Within HISS + transition-state theory with a kT/h prefactor, a regular Si-Si bond near the interface of SiO₂ on relaxed Si₀.₅Ge₀.₅(001) (0.7 Å into the Si0.5Ge0.5 from interface 2, total charge 0, reaction: Si-Si + H2 → Si-H + H-Si) (remark: one path at one site in one model; not checked against measurements) is found to have a log10(kf/s⁻¹) with zero-point energy correction at 125 °C of -15.5, a log10(kf/s⁻¹) with zero-point energy correction at 400 °C of -3.7, a common logarithm of the zero-point-corrected back-reaction rate in s⁻¹ at 125 °C of -3.2 and a common logarithm of the zero-point-corrected back-reaction rate in s⁻¹ at 400 °C of 3.6.